Simulation summary

Calculations on the 119Sn Mössbauer spectrum of SrAu4Sn12 in Im-3 with r2SCAN yield a δ(Sn) relative to CaSnO₃ or SnO₂ of 2.22 mm/s, a Sn Mössbauer ΔEQ of 0.57 mm/s, a Sn-site Vzz of -6.45 ×10²¹ V/m² and a Sn quadrupolar asymmetry parameter ηQ of 0.67.
With r2SCAN, we obtain for the 119Sn Mössbauer resonance in SnTa₄Se₈ in P6₃/mmc a δ(Sn) relative to CaSnO₃ or SnO₂ of 3.83 mm/s, a Sn Mössbauer ΔEQ of 0.05 mm/s, a Sn-site Vzz of -0.64 ×10²¹ V/m² and a Sn quadrupolar asymmetry parameter ηQ of 0.00.
Calculations on the 119Sn Mössbauer spectrum of Ag4SnSb in P4mm with r2SCAN yield a δ(Sn) relative to CaSnO₃ or SnO₂ of 2.38 mm/s, a Sn Mössbauer ΔEQ of 0.64 mm/s, a Sn-site Vzz of -7.75 ×10²¹ V/m² and a Sn quadrupolar asymmetry parameter ηQ of 0.01.
Calculations on the 119Sn Mössbauer spectrum of Ba2SnOF6 in Cc with r2SCAN yield a δ(Sn) relative to CaSnO₃ or SnO₂ of -0.02 mm/s, a Sn Mössbauer ΔEQ of 1.76 mm/s, a Sn-site Vzz of -21.1 ×10²¹ V/m² and a Sn quadrupolar asymmetry parameter ηQ of 0.12.
Calculations on the 119Sn Mössbauer spectrum of PtSn in Pnma with r2SCAN yield a δ(Sn) relative to CaSnO₃ or SnO₂ of 1.73 mm/s, a Sn Mössbauer ΔEQ of -0.83 mm/s, a Sn-site Vzz of 9.13 ×10²¹ V/m² and a Sn quadrupolar asymmetry parameter ηQ of 0.77.
Calculations on the 119Sn Mössbauer resonance in C₂₁H₂₁ClSn in R3 with r2SCAN+rVV10 yield a δ(Sn) relative to CaSnO₃ or SnO₂ of 1.65 mm/s, a Sn Mössbauer ΔEQ of -3.27 mm/s, a Sn-site Vzz of 39.5 ×10²¹ V/m² and a Sn quadrupolar asymmetry parameter ηQ of 0.00.
Calculations on the 119Sn Mössbauer resonance in SrIrSn₂ in Cmcm with r2SCAN yield a δ(Sn) relative to CaSnO₃ or SnO₂ of 1.84 mm/s, a Sn Mössbauer ΔEQ of -1.12 mm/s, a Sn-site Vzz of 13.3 ×10²¹ V/m² and a Sn quadrupolar asymmetry parameter ηQ of 0.31.
Calculations on the 119Sn Mössbauer spectrum of BaAuSnTe3 in P21/m with r2SCAN+rVV10 yield a δ(Sn) relative to CaSnO₃ or SnO₂ of 3.09 mm/s, a Sn Mössbauer ΔEQ of 0.28 mm/s, a Sn-site Vzz of -3.24 ×10²¹ V/m² and a Sn quadrupolar asymmetry parameter ηQ of 0.52.
With r2SCAN, we obtain for the 119Sn Mössbauer spectrum of Mg2Au8Sn in Immm a δ(Sn) relative to CaSnO₃ or SnO₂ of 1.77 mm/s, a Sn Mössbauer ΔEQ of -1.23 mm/s, a Sn-site Vzz of 14.6 ×10²¹ V/m² and a Sn quadrupolar asymmetry parameter ηQ of 0.32.
With r2SCAN+rVV10, we obtain for the 119Sn Mössbauer resonance in SnTaTe₂ in P-6m2 a δ(Sn) relative to CaSnO₃ or SnO₂ of 3.16 mm/s, a Sn Mössbauer ΔEQ of -0.92 mm/s, a Sn-site Vzz of 11.1 ×10²¹ V/m² and a Sn quadrupolar asymmetry parameter ηQ of 0.00.
With r2SCAN, we obtain for the 119Sn Mössbauer spectrum of VNi9Sn2 in P4/mmm a δ(Sn) relative to CaSnO₃ or SnO₂ of 1.36 mm/s, a Sn Mössbauer ΔEQ of -0.10 mm/s, a Sn-site Vzz of 1.19 ×10²¹ V/m² and a Sn quadrupolar asymmetry parameter ηQ of 0.00.
With r2SCAN, we obtain for the 119Sn Mössbauer resonance in Ag₂TiSnS₄ in Pmn2₁ a δ(Sn) relative to CaSnO₃ or SnO₂ of 3.59 mm/s, a Sn Mössbauer ΔEQ of 0.58 mm/s, a Sn-site Vzz of -6.66 ×10²¹ V/m² and a Sn quadrupolar asymmetry parameter ηQ of 0.52.
With r2SCAN+rVV10, we obtain for the 119Sn Mössbauer resonance in Ag₄SnTe₅ in I4/m a δ(Sn) relative to CaSnO₃ or SnO₂ of 2.53 mm/s, a Sn Mössbauer ΔEQ of -0.30 mm/s, a Sn-site Vzz of 3.67 ×10²¹ V/m² and a Sn quadrupolar asymmetry parameter ηQ of 0.00.
Calculations on the 119Sn Mössbauer resonance in Rb₃In₃SnO₈ in R-3m with r2SCAN yield a δ(Sn) relative to CaSnO₃ or SnO₂ of 0.32 mm/s, a Sn Mössbauer ΔEQ of -0.54 mm/s, a Sn-site Vzz of 6.46 ×10²¹ V/m² and a Sn quadrupolar asymmetry parameter ηQ of 0.00.
With r2SCAN+rVV10, we obtain for the 119Sn Mössbauer resonance in Cs₂SnS₂ in P2₁/c a δ(Sn) relative to CaSnO₃ or SnO₂ of 2.59 mm/s, a Sn Mössbauer ΔEQ of 1.63 mm/s, a Sn-site Vzz of -18.6 ×10²¹ V/m² and a Sn quadrupolar asymmetry parameter ηQ of 0.58.
Calculations on the 119Sn Mössbauer resonance in Ag₂SnSbSe₄ in I4/mmm with r2SCAN+rVV10 yield a δ(Sn) relative to CaSnO₃ or SnO₂ of 3.15 mm/s, a Sn Mössbauer ΔEQ of 0.27 mm/s, a Sn-site Vzz of -3.26 ×10²¹ V/m² and a Sn quadrupolar asymmetry parameter ηQ of 0.00.
Calculations on the 119Sn Mössbauer resonance in LaNiPdSnAs in P4/nmm with r2SCAN yield a δ(Sn) relative to CaSnO₃ or SnO₂ of 1.75 mm/s, a Sn Mössbauer ΔEQ of -0.05 mm/s, a Sn-site Vzz of 0.64 ×10²¹ V/m² and a Sn quadrupolar asymmetry parameter ηQ of 0.00.
Calculations on the 119Sn Mössbauer resonance in Ba₂Rh₂SnSi in P4mm with r2SCAN+rVV10 yield a δ(Sn) relative to CaSnO₃ or SnO₂ of 1.88 mm/s, a Sn Mössbauer ΔEQ of 0.43 mm/s, a Sn-site Vzz of -5.24 ×10²¹ V/m² and a Sn quadrupolar asymmetry parameter ηQ of 0.00.
With r2SCAN, we obtain for the 119Sn Mössbauer resonance in Au₆Zn₈Sn in R-3 a δ(Sn) relative to CaSnO₃ or SnO₂ of 1.94 mm/s, a Sn Mössbauer ΔEQ of -1.18 mm/s, a Sn-site Vzz of 14.2 ×10²¹ V/m² and a Sn quadrupolar asymmetry parameter ηQ of 0.00.
With r2SCAN, we obtain for the 119Sn Mössbauer resonance in UPtSn in F-43m a δ(Sn) relative to CaSnO₃ or SnO₂ of 1.78 mm/s, a Sn Mössbauer ΔEQ of 0.00 mm/s, a Sn-site Vzz of -0.041 ×10²¹ V/m² and a Sn quadrupolar asymmetry parameter ηQ of 0.00.
Calculations on the 119Sn Mössbauer resonance in HgSnF₆ in R-3 with r2SCAN yield a δ(Sn) relative to CaSnO₃ or SnO₂ of -0.28 mm/s, a Sn Mössbauer ΔEQ of 0.12 mm/s, a Sn-site Vzz of -1.44 ×10²¹ V/m² and a Sn quadrupolar asymmetry parameter ηQ of 0.00.
With r2SCAN+rVV10, we obtain for the 119Sn Mössbauer spectrum of Ba3SnS4 in Pm-3m a δ(Sn) relative to CaSnO₃ or SnO₂ of 3.83 mm/s and a Sn Mössbauer ΔEQ of 0.00 mm/s.
With r2SCAN, we obtain for the 119Sn Mössbauer spectrum of Yb2Sn in P63/mmc a δ(Sn) relative to CaSnO₃ or SnO₂ of 1.76 mm/s, a Sn Mössbauer ΔEQ of -0.18 mm/s, a Sn-site Vzz of 2.20 ×10²¹ V/m² and a Sn quadrupolar asymmetry parameter ηQ of 0.00.
With r2SCAN, we obtain for the 119Sn Mössbauer resonance in Ni₁₂SnB₅ in Immm a δ(Sn) relative to CaSnO₃ or SnO₂ of 1.33 mm/s, a Sn Mössbauer ΔEQ of 0.66 mm/s, a Sn-site Vzz of -7.00 ×10²¹ V/m² and a Sn quadrupolar asymmetry parameter ηQ of 0.96.
With r2SCAN+rVV10, we obtain for the 119Sn Mössbauer resonance in KCrSn₂Br₈ in P-1 a δ(Sn) relative to CaSnO₃ or SnO₂ of 3.93 mm/s, a Sn Mössbauer ΔEQ of 0.61 mm/s, a Sn-site Vzz of -7.31 ×10²¹ V/m² and a Sn quadrupolar asymmetry parameter ηQ of 0.27.
With r2SCAN+rVV10, we obtain for the 119Sn Mössbauer resonance in Bi₄SnSe₇ in P-3m1 a δ(Sn) relative to CaSnO₃ or SnO₂ of 3.74 mm/s, a Sn Mössbauer ΔEQ of 0.01 mm/s, a Sn-site Vzz of -0.086 ×10²¹ V/m² and a Sn quadrupolar asymmetry parameter ηQ of 0.00.
Calculations on the 119Sn Mössbauer resonance in GaSnI₂Cl in Cmcm with r2SCAN+rVV10 yield a δ(Sn) relative to CaSnO₃ or SnO₂ of 4.13 mm/s, a Sn Mössbauer ΔEQ of -0.80 mm/s, a Sn-site Vzz of 9.69 ×10²¹ V/m² and a Sn quadrupolar asymmetry parameter ηQ of 0.07.
Calculations on the 119Sn Mössbauer resonance in Ti₈MnSn₂ in Immm with r2SCAN yield a δ(Sn) relative to CaSnO₃ or SnO₂ of 1.50 mm/s, a Sn Mössbauer ΔEQ of -0.40 mm/s, a Sn-site Vzz of 4.31 ×10²¹ V/m² and a Sn quadrupolar asymmetry parameter ηQ of 0.82.
With r2SCAN, we obtain for the 119Sn Mössbauer spectrum of Au8AlSn2 in C2/m a δ(Sn) relative to CaSnO₃ or SnO₂ of 2.27 mm/s, a Sn Mössbauer ΔEQ of -0.60 mm/s, a Sn-site Vzz of 7.17 ×10²¹ V/m² and a Sn quadrupolar asymmetry parameter ηQ of 0.23.
Calculations on the 119Sn Mössbauer resonance in Mg₂Ru₅SnSi₂ in P4/mbm with r2SCAN yield a δ(Sn) relative to CaSnO₃ or SnO₂ of 1.43 mm/s, a Sn Mössbauer ΔEQ of -0.80 mm/s, a Sn-site Vzz of 9.66 ×10²¹ V/m² and a Sn quadrupolar asymmetry parameter ηQ of 0.00.
With r2SCAN+rVV10, we obtain for the 119Sn Mössbauer resonance in ZrSnS₃ in Pnma a δ(Sn) relative to CaSnO₃ or SnO₂ of 3.39 mm/s, a Sn Mössbauer ΔEQ of 1.05 mm/s, a Sn-site Vzz of -11.8 ×10²¹ V/m² and a Sn quadrupolar asymmetry parameter ηQ of 0.70.
Calculations on the 119Sn Mössbauer resonance in BaZnGa₂Sn in Imm2 with r2SCAN yield a δ(Sn) relative to CaSnO₃ or SnO₂ of 2.12 mm/s, a Sn Mössbauer ΔEQ of 1.27 mm/s, a Sn-site Vzz of -15.0 ×10²¹ V/m² and a Sn quadrupolar asymmetry parameter ηQ of 0.35.